Simulation summary

According to r2SCAN meta-GGA, BaBi(PO₄)₂ (P-3, no. 147) has a 3p orbital population per P atom (occupied states) of 1.1, an occupied P 3p band center relative to the valence band maximum of -5.29 eV, a 2p orbital population per O atom (occupied states) of 5.0 and an occupied O 2p band center relative to the valence band maximum of -3.16 eV.
At the r2SCAN+rVV10 level, Au₂BiSb₂ (R-3m, no. 166) shows an incompressibility of 75 GPa.
At the r2SCAN meta-GGA level, FeAl2Se4 (I-4) shows a θ_CW of -11 K.
At the r2SCAN meta-GGA level, ScMg₂In (Amm2, no. 38) shows a volume-normalized absorption cross section of a small nanosphere in water (400–700 nm) of 17 μm²/μm³ and a volume-normalized absorption cross section of a small nanosphere in water (700–1350 nm) of 4.4 μm²/μm³.
According to r2SCAN+U, CuMn₂SnCl₈ (P2/m, no. 10) has a magnetic moment of 0.75 Bohr magnetons per atom.
At the r2SCAN+U shifted to the HSE06 gap level, NaCeSnCl₆ (P-31c, no. 163) shows a direct optical absorption onset E_onset at 1 μm⁻¹ of 5.34 eV, a calculated absorption onset energy minus bandgap of 1.15 eV, a direct optical absorption onset E_onset at 10 μm⁻¹ of 6.07 eV, a direct contribution to the absorption coefficient at 589 nm of 0.00 per μm and an ideal solar conversion efficiency of a 0.5 micron thick PV cell without phonon-assisted absorption of 0.0 %.
According to r2SCAN meta-GGA, CrPt6Cu (Fm-3m) has a magnetic moment of 0.00 Bohr magnetons per atom.
According to r2SCAN+rVV10, MnSbO (P4/nmm, no. 129) has a ħω_p of 4.72 eV, an RMS Fermi velocity of 7.70 ×10⁵ m/s, a bulk resistivity × electron mean free path of 18.9 ×10⁻¹⁶ Ω m², a lowest Drude plasma frequency of 0.20 eV, a ħω_p (max) of 5.78 eV and a ρ_0λ along the best axis of 12.6 ×10⁻¹⁶ Ω m².
At the r2SCAN meta-GGA level, ZrFe₄Al (F-43m, no. 216) shows a first-neighbor distance r(Fe–Fe) of 2.42 Å, a minimum Fe–Al interatomic distance of 2.85 Å and a minimum Zr–Fe interatomic distance of 2.85 Å.
At the r2SCAN meta-GGA level, Ba₈Ge₂Si (C2/m, no. 12) shows an incompressibility of 17 GPa.
At the r2SCAN+rVV10 level, C₁₅H₂₃NO (C2, no. 5) shows a 2p orbital population per C atom (occupied states) of 2.9, an occupied C 2p band center relative to the valence band maximum of -4.55 eV, a 1s orbital population per H atom (occupied states) of 0.7, an occupied H 1s band center relative to the valence band maximum of -4.94 eV, a 2p orbital population per O atom (occupied states) of 4.7 and an occupied O 2p band center relative to the valence band maximum of -3.79 eV.
According to r2SCAN+rVV10 shifted to the HSE06 gap, NaY(IO3)4 (Cc) has a refractive index n at 589 nm for polarisation normal to (100) of 2.01, a refractive index at 589 nm for light polarized along b of 2.04 and a refractive index at 589 nm for light polarized along c of 2.09.
According to r2SCAN meta-GGA, Sc2MgInN (P4/mmm) (remark: metallic, and in good metals electrons carry most of the heat) has a Pugh ratio (K/G) of 1.24, a P-wave velocity V_P of 6.76 km/s, a shear wave velocity of 4.21 km/s, an average sound velocity of 4.64 km/s, a Debye characteristic temperature of 535 K and a κ_ph,min of 1.3 W/m·K.
According to r2SCAN meta-GGA, CoIn₄ (Im-3m, no. 229) has a Co-3d N(E_F) per eV per Co atom of 0.72, an In-5s N(E_F) per eV per In atom of 0.057 and an In-5p N(E_F) per eV per In atom of 0.34.
At the r2SCAN meta-GGA level, NbPt₈ (I4/mmm, no. 139) (remark: metallic, and in good metals electrons carry most of the heat) shows a Pugh ratio (K/G) of 3.06, a P-wave velocity V_P of 4.43 km/s, a shear wave velocity of 2.11 km/s, an average sound velocity of 2.38 km/s, a Debye characteristic temperature of 284 K and a κ_ph,min of 0.78 W/m·K.
At the r2SCAN meta-GGA level, Sr2Pd2In3 (C2/m) shows an ε_2^inter(3 eV) of 8.4 and an ε_2^inter(5 eV) of 4.4.
At the r2SCAN meta-GGA level, ScMgHf2 (P4mm) shows a single-crystal elastic constant C11 of 154 GPa, a single-crystal elastic constant C12 of 10.5 GPa, a single-crystal elastic constant C13 of 59.2 GPa, a single-crystal elastic constant C33 of 79.4 GPa, a single-crystal elastic constant C44 of 67.7 GPa and a single-crystal elastic constant C66 of 27.6 GPa.
According to r2SCAN meta-GGA, Zr3B4 (Immm) has a Zr-4d N(E_F) per eV per Zr atom of 0.73 and a B-2p N(E_F) per eV per B atom of 0.12.
At the r2SCAN meta-GGA level, ZnMnSnSe4 (Imma) shows a cell volume per atom of 23.7 Å³ per atom.
At the r2SCAN meta-GGA level, VW₄Si₁₀ (I4/mmm, no. 139) shows a ħω_p of 2.65 eV, an RMS Fermi velocity of 4.53 ×10⁵ m/s, a bulk resistivity × electron mean free path of 33.6 ×10⁻¹⁶ Ω m², a lowest Drude plasma frequency of 1.93 eV, a ħω_p (max) of 2.94 eV and a ρ_0λ along the best axis of 26.9 ×10⁻¹⁶ Ω m².
According to r2SCAN meta-GGA, Ba4La2RuSbO12 (C2/m) has a 5p orbital population per Ba atom (occupied states) of 5.9, an occupied Ba 5p band center relative to the valence band maximum of -11.40 eV, a 5d orbital population per La atom (occupied states) of 1.4, an occupied La 5d band center relative to the valence band maximum of -2.89 eV, a 4f orbital population per La atom (occupied states) of 0.3 and an occupied La 4f band center relative to the valence band maximum of -1.84 eV.
At the r2SCAN meta-GGA level, Th₂PON (P3m1, no. 156) shows an average Bader charge of Th of 2.41 e, an average Bader charge of P of -1.68 e, an average Bader charge of O of -1.39 e and an average Bader charge of N of -1.76 e.
According to r2SCAN meta-GGA, NbVMn₄ (F-43m, no. 216) has a magnitude of the V quadrupole coupling constant of 0.897 MHz, a highest ν_NQR(V) of 0.192 MHz, a principal EFG component V_zz at the Mn site of -1.95 ×10²¹ V/m², an electric field gradient asymmetry η at the manganese nucleus of 0.36, a magnitude of the Mn quadrupole coupling constant of 15.5 MHz and a highest ν_NQR(Mn) of 4.55 MHz.
At the r2SCAN meta-GGA level, Nb₆Mo₅Pd (Immm, no. 71) shows an average Bader charge of Nb of 0.69 e, an average Bader charge of Mo of -0.57 e and an average Bader charge of Pd of -1.26 e.